Simulation summary

zinc-blende ZnSe in F-43m, complex formed by a Se vacancy and Li on the Zn site, charge +1, atom: Se with 3 Zn at 2.41 to 2.43 Å and 1 Li at 2.42 Å, 2.4 Å from the defect by PBEsol ΔSCF on r2SCAN geometries (remark: such values missed their lab check, which had only other elements) => core-level Se 3d binding-energy shift (relative to the perfect crystal) -0.08 eV
2H-WSe2 in P63/mmc, complex formed by P on the Se site and Mo on the W site, 2H polytype, at the measured lattice, charge -1, atom: Se with 1 Mo at 2.52 Å and 2 W at 2.52 Å, 2.5 Å from the defect by r2SCAN ΔSCF (remark: such values missed their lab check, which had only other elements) => core-level Se 3d binding-energy shift (relative to the perfect crystal) -0.49 eV, initial-state part of the Se 3d shift (relative to the perfect crystal) -0.45 eV, final-state (screening) part of the Se 3d shift (relative to the perfect crystal) -0.04 eV